First-principles data

crystal & symmetry & method & result \\
\hline
rhombohedral Cl8HgLi3Na3 & #166 & r²SCAN & mean Bader charge (Na) 0.88 e; mean Bader charge (Li) 0.92 e; mean Bader charge (Hg) 0.92 e; mean Bader charge (Cl) -0.79 e \\
orthorhombic Al5PdSc6 & #65 & r²SCAN & mean Bader charge (Sc) 1.37 e; mean Bader charge (Pd) -1.84 e; mean Bader charge (Al) -1.27 e \\
hexagonal BiC2GeSc4 & #187 & r²SCAN & mean Bader charge (Sc) 1.66 e; mean Bader charge (Ge) -1.25 e; mean Bader charge (C) -2.24 e; mean Bader charge (Bi) -0.90 e \\
monoclinic Al2GeMo3Si3 & #5 & r²SCAN & mean Bader charge (Mo) -0.37 e; mean Bader charge (Al) 1.74 e; mean Bader charge (Ge) -0.28 e; mean Bader charge (Si) -0.69 e \\
Zr6AsSe2 & Pnnm & r²SCAN & mean Bader charge (Zr) 0.83 e; mean Bader charge (As) -1.89 e; mean Bader charge (Se) -1.55 e \\
cubic SSe7Zn8 & #216 & r²SCAN & mean Bader charge (Zn) 0.85 e; mean Bader charge (Se) -0.83 e; mean Bader charge (S) -0.96 e \\
tetragonal As2GdLaO2Zn2 & #99 & r²SCAN & mean Bader charge (La) 2.01 e; mean Bader charge (Gd) 2.06 e; mean Bader charge (Zn) 0.52 e; mean Bader charge (As) -1.20 e; mean Bader charge (O) -1.36 e \\
monoclinic Li2Np3Se6Tl & #12 & r2SCAN+rVV10 & mean Bader charge (Li) 0.92 e; mean Bader charge (Tl) 0.50 e; mean Bader charge (Np) 1.77 e; mean Bader charge (Se) -1.27 e \\
orthorhombic CoFe7 & #71 & r²SCAN & mean Bader charge (Fe) 0.04 e; mean Bader charge (Co) -0.27 e \\
trigonal Ag3Al6Zn & #164 & r²SCAN & mean Bader charge (Ag) -0.68 e; mean Bader charge (Zn) -0.40 e; mean Bader charge (Al) 0.41 e \\
tetragonal Bi4InLa2 & #115 & r2SCAN+rVV10 & mean Bader charge (La) 1.45 e; mean Bader charge (In) 0.10 e; mean Bader charge (Bi) -0.75 e \\
orthorhombic Ce3O7Pu & #63 & r2SCAN+U & mean Bader charge (Ce) 2.26 e; mean Bader charge (Pu) 2.39 e; mean Bader charge (O) -1.31 e \\
tetragonal Au4PtY5 & #123 & r²SCAN & mean Bader charge (Y) 1.74 e; mean Bader charge (Pt) -1.90 e; mean Bader charge (Au) -1.70 e \\
trigonal Ba3O9ScZr2 & #164 & r²SCAN & mean Bader charge (Ba) 1.58 e; mean Bader charge (Sc) 2.10 e; mean Bader charge (Zr) 2.63 e; mean Bader charge (O) -1.35 e \\
monoclinic As2K4O16U3 & #14 & r²SCAN & mean Bader charge (K) 0.89 e; mean Bader charge (U) 3.06 e; mean Bader charge (As) 2.81 e; mean Bader charge (O) -1.15 e \\
tetragonal Ag4InSn3Sr2 & #115 & r²SCAN & mean Bader charge (Sr) 1.42 e; mean Bader charge (Ag) -0.57 e; mean Bader charge (In) 0.09 e; mean Bader charge (Sn) -0.22 e \\